formula, symmetry, case, method, mean electron effective mass [electron masses]
CaAl2Si2-type BaMg2As2, -, -, PBEsol, 0.36
ordered Mg0.5Zn0.5Se, #156, (0001) plane strained biaxially by -0.5%, PBEsol, 0.13